Computed values

r2SCAN run on Fe5Mn (10-13) (space group P63mc, no. 186) finished: surface energy = 2.0 J/m²